Simulation summary

ferroelectric lithium metaniobate, Si_{O}, Δμi = 0 for all elements, relative to the elemental phases
functional: r2SCAN with HSE06 band edges
remark: an unsure finite-size correction; not checked against measurements
defect formation energy with EF halfway between the VBM and CBM: -1.80 eV
ground-state defect charge for EF − EV = Eg/2: 6 e

rutile tin(IV) oxide, S_{O}, Δμi = 0 for all elements, relative to the elemental phases
functional: DFT-HSE06
remark: not checked against measurements
defect formation energy with EF halfway between the VBM and CBM: 4.18 eV
ground-state defect charge for EF − EV = Eg/2: 0.00 e
formation energy at the VBM for charge state +4: -1.14 eV
formation energy at the VBM for charge state 0: 4.18 eV

2H-tungsten(IV) selenide in P6_3/mmc, hexagonal, B_{i}, Δμi = 0 for all elements, relative to the elemental phases
functional: rev-vdW-DF2 with HSE06 band edges
remark: a lower state may be missing; not checked against measurements
defect formation energy with EF halfway between the VBM and CBM: 2.94 eV
ground-state defect charge for EF − EV = Eg/2: 0.00 e

ZnSe (zinc monoselenide), P_{i}, Δμi = 0 for all elements, relative to the elemental phases
functional: DFT-HSE06
remark: a lower state may be missing; not checked against measurements
defect formation energy with EF halfway between the VBM and CBM: 3.59 eV
ground-state defect charge for EF − EV = Eg/2: 1 e
formation energy at the VBM for charge state +3: 1.88 eV
formation energy at the VBM for charge state +1: 2.38 eV
formation energy at the VBM for charge state 0: 3.72 eV
formation energy at the VBM for charge state -1: 5.21 eV

cadmoselite (cadmium(II) selenide), Na_{i}, Δμi = 0 for all elements, relative to the elemental phases
functional: rev-vdW-DF2 with HSE06 band edges
remark: a lower state may be missing; not checked against measurements
defect formation energy with EF halfway between the VBM and CBM: -1.32 eV
ground-state defect charge for EF − EV = Eg/2: 1 e

cubic yttrium sesquioxide in Ia-3, cubic, Na_{Y}, Wyckoff 8a site with 6 O neighbours, mean distance 2.28 Å, chemical potentials set to the elemental phases
functional: r2SCAN with HSE06 band edges
remark: not checked against measurements
defect formation energy with EF halfway between the VBM and CBM: 6.46 eV
ground-state defect charge for EF − EV = Eg/2: -2 e

MgO (magnesium monoxide), Pt_{Mg}, Δμi = 0 for all elements, relative to the elemental phases
functional: DFT-HSE06
remark: a hybrid suits this metal reservoir poorly; not checked against measurements
defect formation energy with EF halfway between the VBM and CBM: 7.20 eV
ground-state defect charge for EF − EV = Eg/2: 1 e
formation energy at the VBM for charge state +2: 1.24 eV
formation energy at the VBM for charge state +1: 3.93 eV
formation energy at the VBM for charge state 0: 7.24 eV
formation energy at the VBM for charge state -1: 12.06 eV

ferroelectric orthorhombic zirconium(IV) oxide, Ni_{i}, Δμi = 0 for all elements, relative to the elemental phases
functional: DFT-HSE06
remark: a lower state may be missing; a hybrid suits this metal reservoir poorly; not checked against measurements
defect formation energy with EF halfway between the VBM and CBM: 1.89 eV
ground-state defect charge for EF − EV = Eg/2: 2 e
formation energy at the VBM for charge state +4: -5.10 eV
formation energy at the VBM for charge state +3: -4.49 eV
formation energy at the VBM for charge state +2: -3.64 eV
formation energy at the VBM for charge state +1: -0.77 eV

zircon (ZrSiO4), Bi_{Zr}, Δμi = 0 for all elements, relative to the elemental phases
functional: rev-vdW-DF2 with HSE06 band edges
remark: not checked against measurements
defect formation energy with EF halfway between the VBM and CBM: 7.85 eV
ground-state defect charge for EF − EV = Eg/2: -1 e

Al7InN8 in Cm, monoclinic, Ni_{i}, chemically ordered alloy, elemental reservoirs (Δμi = 0 for all species)
functional: DFT-HSE06
remark: a lower state may be missing; a hybrid suits this metal reservoir poorly; not checked against measurements
defect formation energy with EF halfway between the VBM and CBM: 3.45 eV
ground-state defect charge for EF − EV = Eg/2: 1 e
formation energy at the VBM for charge state +2: -0.66 eV
formation energy at the VBM for charge state +1: 1.18 eV
formation energy at the VBM for charge state 0: 4.17 eV

bixbyite diindium trioxide in Ia-3, cubic, Ga_{In}, Wyckoff 8a site with 6 O neighbours, mean distance 2.18 Å, chemical potentials set to the elemental phases
functional: DFT-HSE06
remark: not checked against measurements
defect formation energy with EF halfway between the VBM and CBM: -0.32 eV
ground-state defect charge for EF − EV = Eg/2: 0.00 e
formation energy at the VBM for charge state 0: -0.32 eV

AlAs4In3 in P-43m, cubic, Y_{Al}, chemically ordered alloy, elemental reservoirs (Δμi = 0 for all species)
functional: rev-vdW-DF2 with HSE06 band edges
remark: not checked against measurements
defect formation energy with EF halfway between the VBM and CBM: -0.35 eV
ground-state defect charge for EF − EV = Eg/2: 0.00 e

3R-moly disulfide in R3m, rhombohedral, H_{S}, Wyckoff 3a site with 3 Mo neighbours, mean distance 2.40 Å, chemical potentials set to the elemental phases
functional: rev-vdW-DF2 with HSE06 band edges
remark: not checked against measurements
defect formation energy with EF halfway between the VBM and CBM: 2.77 eV
ground-state defect charge for EF − EV = Eg/2: 0.00 e

Al7GaN8 in Cm, monoclinic, Fe_{Al}, ordered alloy, Wyckoff position 2a, coordinated by 4 N at an average distance of 1.90 Å, chemical potentials referenced to the elemental phases
functional: DFT-HSE06
remark: a hybrid suits this metal reservoir poorly; not checked against measurements
defect formation energy with EF halfway between the VBM and CBM: 3.01 eV
ground-state defect charge for EF − EV = Eg/2: 0.00 e
formation energy at the VBM for charge state +1: 2.67 eV
formation energy at the VBM for charge state 0: 3.01 eV
formation energy at the VBM for charge state -1: 6.26 eV

β-gallium sesquioxide in C2/m, monoclinic, Gd_{Ga}, 4i lattice site bonded to 6 O, mean bond length 2.00 Å, formation energies referenced to the elements in their standard phases
functional: r2SCAN with HSE06 band edges
remark: the guest's 4f shell is frozen; not checked against measurements
defect formation energy with EF halfway between the VBM and CBM: -2.93 eV
ground-state defect charge for EF − EV = Eg/2: 0.00 e

cubic aluminum monophosphide, Mo_{Al}, Δμi = 0 for all elements, relative to the elemental phases
functional: DFT-HSE06
remark: a hybrid suits this metal reservoir poorly; not checked against measurements
defect formation energy with EF halfway between the VBM and CBM: 2.80 eV
ground-state defect charge for EF − EV = Eg/2: 1 e
formation energy at the VBM for charge state +1: 1.66 eV
formation energy at the VBM for charge state 0: 3.11 eV
formation energy at the VBM for charge state -1: 5.19 eV

diamond cubic Si in Fd-3m, interstitial Pd, with the pure elements as reservoirs
functional: DFT-HSE06
remark: a lower state may be missing; a hybrid suits this metal reservoir poorly; not checked against measurements
defect formation energy with EF halfway between the VBM and CBM: 0.44 eV
ground-state defect charge for EF − EV = Eg/2: 0.00 e
formation energy at the VBM for charge state 0: 0.44 eV

LiNbO3-type lithium metatantalate, H_{O}, Δμi = 0 for all elements, relative to the elemental phases
functional: rev-vdW-DF2 with HSE06 band edges
remark: not checked against measurements
defect formation energy with EF halfway between the VBM and CBM: 3.50 eV
ground-state defect charge for EF − EV = Eg/2: 1 e

fluorite calcium difluoride, Sn_{Ca}, Δμi = 0 for all elements, relative to the elemental phases
functional: rev-vdW-DF2 with HSE06 band edges
remark: not checked against measurements
defect formation energy with EF halfway between the VBM and CBM: 5.56 eV
ground-state defect charge for EF − EV = Eg/2: 0.00 e

normal spinel magnesium aluminium oxide, Cr_{Mg}, Δμi = 0 for all elements, relative to the elemental phases
functional: r2SCAN with HSE06 band edges
remark: not checked against measurements
defect formation energy with EF halfway between the VBM and CBM: 3.09 eV
ground-state defect charge for EF − EV = Eg/2: 1 e

wurtzite CdS in P63mc, Mg on Cd's site, with the pure elements as reservoirs
functional: r2SCAN+rVV10 with HSE06 band edges
remark: not checked against measurements
defect formation energy with EF halfway between the VBM and CBM: -1.71 eV
ground-state defect charge for EF − EV = Eg/2: 0.00 e

InAs (indium monoarsenide), Ge_{In}, Δμi = 0 for all elements, relative to the elemental phases
functional: r2SCAN+rVV10 with HSE06 band edges
remark: not checked against measurements
defect formation energy with EF halfway between the VBM and CBM: 0.67 eV
ground-state defect charge for EF − EV = Eg/2: 1 e

GaN (gallium mononitride), K_{Ga}, Δμi = 0 for all elements, relative to the elemental phases
functional: r2SCAN with HSE06 band edges + a polaron self-interaction correction
remark: not converged with the cell's size; not checked against measurements
defect formation energy with EF halfway between the VBM and CBM: 6.42 eV
ground-state defect charge for EF − EV = Eg/2: -1 e

ZnO (zinc monoxide), Li_{i}, Δμi = 0 for all elements, relative to the elemental phases
functional: r2SCAN with HSE06 band edges
remark: a lower state may be missing; not checked against measurements
defect formation energy with EF halfway between the VBM and CBM: -1.68 eV
ground-state defect charge for EF − EV = Eg/2: 1 e

ZnInGaO4 (IGZO) in R3m, rhombohedral, B_{In}, Δμi = 0 for all elements, relative to the elemental phases
functional: rev-vdW-DF2 with HSE06 band edges
remark: not checked against measurements
defect formation energy with EF halfway between the VBM and CBM: 0.39 eV
ground-state defect charge for EF − EV = Eg/2: 0.00 e

cubic strontium titanium trioxide in Pm-3m, cubic, Ge_{Sr}, Δμi = 0 for all elements, relative to the elemental phases
functional: rev-vdW-DF2 with HSE06 band edges
remark: not checked against measurements
defect formation energy with EF halfway between the VBM and CBM: 4.72 eV
ground-state defect charge for EF − EV = Eg/2: 2 e

B4C (tetraboron carbide) in Cm, monoclinic, As_{i}, Δμi = 0 for all elements, relative to the elemental phases
functional: DFT-HSE06
remark: a lower state may be missing; not checked against measurements
defect formation energy with EF halfway between the VBM and CBM: 8.23 eV
ground-state defect charge for EF − EV = Eg/2: -1 e
formation energy at the VBM for charge state -1: 10.13 eV
formation energy at the VBM for charge state -3: 16.98 eV

zinc-blende GaP in F-43m, interstitial As, with the pure elements as reservoirs
functional: rev-vdW-DF2 with HSE06 band edges
remark: a lower state may be missing; not checked against measurements
defect formation energy with EF halfway between the VBM and CBM: 4.02 eV
ground-state defect charge for EF − EV = Eg/2: 0.00 e

AlN (aluminium nitride), Ag_{Al}, Δμi = 0 for all elements, relative to the elemental phases
functional: DFT-HSE06
remark: not checked against measurements
defect formation energy with EF halfway between the VBM and CBM: 7.19 eV
ground-state defect charge for EF − EV = Eg/2: -2 e
formation energy at the VBM for charge state +1: 7.64 eV
formation energy at the VBM for charge state 0: 8.65 eV
formation energy at the VBM for charge state -1: 10.31 eV
formation energy at the VBM for charge state -2: 12.79 eV

zinc-blende GeSi in F-43m, interstitial Co, with the pure elements as reservoirs
functional: rev-vdW-DF2 with HSE06 band edges
remark: a lower state may be missing; not checked against measurements
defect formation energy with EF halfway between the VBM and CBM: 1.79 eV
ground-state defect charge for EF − EV = Eg/2: 0.00 e

WO3 (tungstia) in P2_1/c, monoclinic, Zn_{i}, Δμi = 0 for all elements, relative to the elemental phases
functional: r2SCAN with HSE06 band edges
remark: a lower state may be missing; not checked against measurements
defect formation energy with EF halfway between the VBM and CBM: -2.96 eV
ground-state defect charge for EF − EV = Eg/2: 2 e

alpha-tin(II) oxide, Be_{Sn}, Δμi = 0 for all elements, relative to the elemental phases
functional: rev-vdW-DF2 with HSE06 band edges
remark: an unsure finite-size correction; not checked against measurements
defect formation energy with EF halfway between the VBM and CBM: -1.18 eV
ground-state defect charge for EF − EV = Eg/2: 0.00 e